SbNS2Cl6 (space group Immm) (at 2 GPa) was studied in DFT (LDA), where its calculated minimum direct energy gap equals 1.262 eV.